First-principles data

r²SCAN+rVV10 predicts that substitutional Ta on the B site (Ta(B)) in hexagonal BN has a nearest-neighbor Ta-N distance (charge state -1) of 1.97 angstrom, a distance of the Ta atom from the lattice site, charge -1 of 1.40 angstrom, a nearest-neighbor Ta-N distance (charge state -2) of 2.01 angstrom and a distance of the Ta atom from the lattice site, charge -2 of 1.45 angstrom.
DFT (r2SCAN) gives substitutional Ta on the Al site (Ta(Al)) in InAl7N8 [Cm, no. 8] (ordered compound, not a random alloy, Wyckoff site 4b, 4 × N at d_avg = 1.90 Å) a nearest-neighbor Ta-N distance (charge state +1) of 1.97 angstrom, a distance of the Ta atom from the lattice site, charge +1 of 0.20 angstrom, a nearest-neighbor Ta-N distance (charge state 0) of 2.06 angstrom and a distance of the Ta atom from the lattice site, charge 0 of 0.27 angstrom.
DFT (r2SCAN) predicts that Ta at an interstitial site (Ta(i)) in wurtzite InN has a nearest-neighbor Ta-N distance (charge state +5) of 1.95 angstrom.
hybrid DFT (HSE06) gives interstitial Ta in β-Si3N4 [P63/m] a nearest-neighbor Ta-N distance (charge state +3) of 2.34 angstrom, a nearest-neighbor Ta-N distance (charge state +2) of 2.37 angstrom, a nearest-neighbor Ta-N distance (charge state +1) of 2.39 angstrom, a nearest-neighbor Ta-N distance (charge state 0) of 2.43 angstrom and a nearest-neighbor Ta-N distance (charge state -1) of 2.46 angstrom.
DD-RSH-CAM gives substitutional Ta on the Al site (Ta(Al)) in Al7BN8 [Cm, no. 8] (ordered compound, not a random alloy, Wyckoff site 4b, 4 × N at d_avg = 1.90 Å) a nearest-neighbor Ta-N distance (charge state -1) of 2.00 angstrom, a distance of the Ta atom from the lattice site, charge -1 of 0.28 angstrom, a nearest-neighbor Ta-N distance (charge state -3) of 2.02 angstrom and a distance of the Ta atom from the lattice site, charge -3 of 0.31 angstrom.
hybrid DFT (HSE06) predicts that substitutional Ta on the Al site (Ta(Al)) in YAl3N4 [Cm, no. 8] (ordered alloy, Wyckoff position 2a, coordinated by 4 N at an average distance of 1.95 Å) has a nearest-neighbor Ta-N distance (charge state -1) of 1.93 angstrom and a distance of the Ta atom from the lattice site, charge -1 of 0.34 angstrom.
hybrid DFT (HSE06) gives substitutional Ta on the Al site (Ta(Al)) in ScAl7N8 [Cm, no. 8] (ordered alloy, Wyckoff position 2a, coordinated by 4 N at an average distance of 1.91 Å) a nearest-neighbor Ta-N distance (charge state +2) of 1.91 angstrom, a distance of the Ta atom from the lattice site, charge +2 of 0.08 angstrom, a nearest-neighbor Ta-N distance (charge state +1) of 1.98 angstrom, a distance of the Ta atom from the lattice site, charge +1 of 0.23 angstrom, a nearest-neighbor Ta-N distance (charge state 0) of 2.00 angstrom and a distance of the Ta atom from the lattice site, charge 0 of 0.26 angstrom.
DFT (r2SCAN) gives interstitial Ta in wurtzite AlN [P63mc] a nearest-neighbor Ta-N distance (charge state +5) of 1.96 angstrom, a nearest-neighbor Ta-N distance (charge state +3) of 2.08 angstrom, a nearest-neighbor Ta-N distance (charge state 0) of 2.27 angstrom and a nearest-neighbor Ta-N distance (charge state -1) of 2.01 angstrom.